Calculations on a neutral zinc vacancy (site 2 of 4) in monoclinic ordered ZnS0.25Se0.75 (Cm, No. 8) (32-atom cell, chemical potentials of the pure elements) with PBEsol yield an energy of formation of 3.33 eV.
With r2SCAN, we obtain for a neutral barium vacancy in tetragonal Ba4GeP (P4/mmm, No. 123) (24-atom cell, chemical potentials of the pure elements) an energy of formation of 1.08 eV.
Calculations on a neutral selenium vacancy (site 3 of 3) in triclinic Cr2CoSSe3 (P1, No. 1) (28-atom cell, chemical potentials of the pure elements) with PET-OMat-S (machine-learned potential) (remark: doubtful) yield an energy of formation of 2.06 eV.
With HSE06, we obtain for a neutral Mo-on-Ga antisite in MoGaO4 (I41md) (36-atom cell, from the pure elements) (remark: doubtful: it includes the strain energy of another functional's geometry) an energy of formation of 0.34 eV.
With r²SCAN+SOC, we obtain for a neutral Te vacancy (site 1 of 3) in In8Te3Se2S3 (Cm) (48-atom cell, from the pure elements) (remark: doubtful: it includes the strain energy of another functional's geometry) an energy of formation of 0.48 eV.
With SCAN+rVV10, we obtain for a neutral silicon vacancy (next to 1 Si and 3 Sn) in triclinic ordered Sn0.4375Ge0.3125Si0.25 (P1, No. 1) (32-atom cell, chemical potentials of the pure elements) (remark: doubtful: it includes the strain energy of another functional's geometry) an energy of formation of 1.17 eV.
With PET-OMat-S+D3(BJ) (machine-learned potential), we obtain for a neutral niobium interstitial in triclinic AsNbO4 (P-1, No. 2) (36-atom cell, chemical potentials of the pure elements) an energy of formation of -0.06 eV.
With PBEsol, we obtain for a neutral Ni vacancy (next to 8 Ni and 4 Zn) in RuNi6Zn (P4/mmm) (32-atom cell, from the pure elements) (remark: doubtful: the cells may be in different spin or electronic states, so their differences needn't come from the stated change) an energy of formation of 1.36 eV.
Calculations on a neutral lead vacancy (site 2 of 2) in orthorhombic CdPb3SeTe3 (Pmmm, No. 47) (32-atom cell, chemical potentials of the pure elements) with r²SCAN+rVV10 (remark: doubtful) yield an energy of formation of 2.22 eV.
With PBEsol, we obtain for a neutral Sn-on-Pd antisite in PdCuSn4 (Fmmm) (24-atom cell, from the pure elements) (remark: doubtful) an energy of formation of 2.24 eV.
Calculations on a neutral yttrium interstitial in cubic Bi3Y4 (I-43d, No. 220) (28-atom supercell, Y-rich conditions) with r²SCAN+SOC (remark: doubtful: it includes the strain energy of another functional's geometry) yield an energy of formation of 3.23 eV.
Calculations on a neutral carbon interstitial defect in hexagonal Al2Pd3Y (P63/mmc, No. 194) (36-atom cell, chemical potentials of the pure elements) with r2SCAN yield an energy of formation of 1.73 eV.
With LDA, we obtain for a neutral silver-on-gold antisite (next to 1 Ag and 7 In) in trigonal In4Ag2Au3 (P3m1, No. 156) (36-atom cell, chemical potentials of the pure elements) (remark: doubtful: it includes the strain energy of another functional's geometry) an energy of formation of 0.65 eV.
Calculations on a neutral gallium vacancy (site 2 of 4) in monoclinic ordered Ga0.8Al0.2Sb (Cm, No. 8) (30-atom cell, chemical potentials of the pure elements) with PBEsol (remark: doubtful) yield an energy of formation of 1.89 eV.
With r2SCAN, we obtain for a neutral tin vacancy (next to 6 S) in a sheet of PtSn2S5Se (27-atom cell, chemical potentials of the pure elements) an energy of formation of 5.14 eV.
With PBEsol, we obtain for a neutral iron vacancy (next to 8 Fe) in cubic Fe11Ge5 (Pm-3m, No. 221) (32-atom supercell, Ge-rich conditions) an energy of formation of 1.50 eV.
Calculations on a neutral nitrogen interstitial in orthorhombic LaBaNO (Pmc21, No. 26) (32-atom cell, chemical potentials of the pure elements) with r²SCAN+D3(BJ)-ATM (remark: doubtful: it relaxed to a cell whose proportions differ from the given one's by over 8%) yield an energy of formation of 0.22 eV.
Calculations on a neutral Pd-on-Ge antisite (site 1 of 3) in La2Pd3TiGe4 (P-4m2) (30-atom cell, from the pure elements) with PET-MAD-S 1.6 (machine-learned potential) yield an energy of formation of 0.24 eV.
With PBEsol, we obtain for a neutral germanium-on-silicon antisite (site 5 of 14) in triclinic ordered Ge0.125Si0.875 (P1, No. 1) (32-atom supercell, Si-rich conditions) (remark: doubtful) an energy of formation of -0.02 eV.
With HSE06, we obtain for a neutral O interstitial in Ni3CuAl4 (Im-3m) (32-atom cell, from the pure elements) (remark: doubtful: it includes the strain energy of another functional's geometry) an energy of formation of -0.53 eV.
With MACE-MPA-0 (machine-learned potential), we obtain for a neutral arsenic vacancy in orthorhombic InAsO4 (Cmcm, No. 63) (36-atom cell, chemical potentials of the pure elements) an energy of formation of 7.67 eV.
Calculations on a neutral platinum vacancy (next to 8 Pt, 2 Sb and 2 Zn) in tetragonal ZnPt6Sb (P4/mmm, No. 123) (32-atom cell, chemical potentials of the pure elements) with PET-OMAD-S (machine-learned potential) yield an energy of formation of 0.97 eV.
With LDA, we obtain for a neutral strontium-on-titanium antisite in tetragonal Pd3TiSr2As4 (P-4m2, No. 115) (40-atom cell, chemical potentials of the pure elements) (remark: doubtful: it includes the strain energy of another functional's geometry) an energy of formation of -0.29 eV.
Calculations on a neutral magnesium-on-aluminum antisite in tetragonal AlLa5Mg4 (P4/mmm, No. 123) (40-atom cell, chemical potentials of the pure elements) with r²SCAN+D3(BJ)-ATM+SOC (remark: doubtful: it includes the strain energy of another functional's geometry) yield an energy of formation of 0.41 eV.
With rev-vdW-DF2, we obtain for a neutral nickel-on-zirconium antisite in cubic ordered Hf0.5Zr0.5Ni2 (F-43m, No. 216) (24-atom cell, chemical potentials of the pure elements) (remark: doubtful: it includes the strain energy of another functional's geometry) an energy of formation of -0.42 eV.
Calculations on a neutral La vacancy (20-fold site) in La3Pt7Ag2 (C2/m) (36-atom cell, from the pure elements) with PBEsol yield an energy of formation of 3.16 eV.
Calculations on a neutral niobium-on-ruthenium antisite in cubic IrRuMnNb (F-43m, No. 216) (32-atom cell, chemical potentials of the pure elements) with MACE-MPA-0 (machine-learned potential) yield an energy of formation of 0.47 eV.
With vdW-DF-cx, we obtain for a neutral Ta vacancy (site 2 of 3) in Ta3TiVC5 (R3m) (40-atom cell, from the pure elements) (remark: doubtful: it includes the strain energy of another functional's geometry) an energy of formation of 6.15 eV.
Calculations on a neutral silicon-on-phosphorus antisite in rhombohedral BSiPN4 (R3, No. 146) (49-atom cell, chemical potentials of the pure elements) with SevenNet-l3i5 (machine-learned potential) yield an energy of formation of -0.17 eV.
Calculations on a neutral aluminum interstitial in trigonal AlGa5N5As (P3m1, No. 156) (48-atom cell, chemical potentials of the pure elements) with r2SCAN (remark: doubtful: it includes the strain energy of another functional's geometry) yield an energy of formation of 1.36 eV.
Calculations on a neutral palladium vacancy (site 3 of 4) in tetragonal Cu2Pd9Cr (P4/mmm, No. 123) (48-atom cell, chemical potentials of the pure elements) with r2SCAN (remark: not the ground state) yield an energy of formation of 1.29 eV.
Calculations on a neutral arsenic vacancy (site 1 of 2) in tetragonal ScYAs2O8 (I-4m2, No. 119) (36-atom cell, chemical potentials of the pure elements) with LDA (remark: doubtful: it includes the strain energy of another functional's geometry) yield an energy of formation of 12.71 eV.